[r2SCAN] Ca4AlSn3 [Pmm2, no. 25]: unscreened plasma frequency = 2.32 eV, r.m.s. Fermi speed = 4.98 ×10⁵ m/s, interconnect figure of merit ρλ = 48.3 ×10⁻¹⁶ Ω m², ω_p,min = 0.92 eV, maximum plasma frequency = 3.44 eV, ρλ product along the best axis = 23.8 ×10⁻¹⁶ Ω m²
[r2SCAN] YScRuPt [F-43m, no. 216]: mean atoms-in-molecules (AIM) charge on Y = 1.63 e, mean atoms-in-molecules (AIM) charge on Sc = 1.59 e, mean atoms-in-molecules (AIM) charge on Ru = -1.34 e, mean atoms-in-molecules (AIM) charge on Pt = -1.89 e
[HSE06] ordered Cs0.5Rb0.5Br [P4/mmm, no. 123]: calculated bandgap = 5.43 eV
[r2SCAN] Au5Al [C2/m, no. 12]: bare Drude plasma energy = 7.40 eV, minimum unscreened ħω_p over polarizations = 6.81 eV, plasmonic figure of merit −ε′/ε″ at 633 nm = 1.6, total solar absorptance of an opaque surface = 24 %, light transmittance τ_v of a 10 nm layer = 38 %, width of the hyperbolic frequency range = 0.00 eV
[r2SCAN] MgTaPd6 [P4/mmm] (remark: metallic, and in good metals electrons carry most of the heat): Wiedemann–Franz estimate of κ_e at T = 300 K = 53 W/mK, ratio of bulk modulus to shear modulus = 2.20, longitudinal wave speed c_L = 5.00 km s⁻¹, v_t = 2.66 km s⁻¹, mean sound speed = 2.97 km s⁻¹, θ_Debye = 358 K, glass limit of κ_lat = 0.94 W/mK
[r2SCAN] NbW2 [Fmmm]: reflectance at 450 nm = 54 %, reflectance at 550 nm = 56 %, reflectance at 633 nm = 60 %, reflectance at 650 nm = 60 %
[r2SCAN] WB4 [P6_3/mmc, no. 194]: unscreened plasma frequency = 3.33 eV, r.m.s. Fermi speed = 6.06 ×10⁵ m/s, interconnect figure of merit ρλ = 30.0 ×10⁻¹⁶ Ω m², ω_p,min = 2.25 eV, maximum plasma frequency = 4.81 eV, ρλ product along the best axis = 14.6 ×10⁻¹⁶ Ω m²
[r2SCAN] YHfRu2 [P4/mmm, no. 123]: absorptive part ε_2 of the interband dielectric function averaged from 800 to 2500 nm = 15
[r2SCAN] Sc4As3S [Cmmm]: 3p-projected electron count per S site in the occupied bands = 4.8, sulfur 3p band centre (filled states only, Fermi level at zero) = -5.07 eV
[r²SCAN+U] Fe5P6TeO24 [P1, no. 1]: d(log moment)/d(log volume) = 0.00, bulk modulus = 110 GPa
[r2SCAN] SrGaH4I [C2/m, no. 12]: ΔE(VB1–VB2) = 0.28 eV
[r2SCAN] CsCl-type DyZn: total magnetic moment without the 4f contribution = 0.13 μB per formula unit, magnetisation excluding the 4f contribution = 0.034 T, percentage spin polarisation at E_F without 4f moments = 7
[r2SCAN] MgCu8 [I4/mmm]: unscreened plasma frequency = 7.82 eV, r.m.s. Fermi speed = 9.88 ×10⁵ m/s, interconnect figure of merit ρλ = 8.24 ×10⁻¹⁶ Ω m², ω_p,min = 7.59 eV, maximum plasma frequency = 8.28 eV, ρλ product along the best axis = 7.54 ×10⁻¹⁶ Ω m²
[r2SCAN] Sc6Zn2In [Immm, no. 71]: avg. Bader vol. (Sc) = 16.3 Å³, avg. Bader vol. (Zn) = 29.0 Å³, avg. Bader vol. (In) = 42.6 Å³
[HSE06] KTa5O13 [Pbcm, no. 57]: calculated bandgap = 4.81 eV
[r2SCAN] LaNi2Ga2 [P4/nmm]: ε″ (interband, 0.5 eV) = 94, ε″ (interband, 0.75 eV) = 54, ε″ (interband, 1 eV) = 36, ε″ (interband, 1.25 eV) = 22, ε″ (interband, 1.5 eV) = 20, ε″ (interband, 2 eV) = 16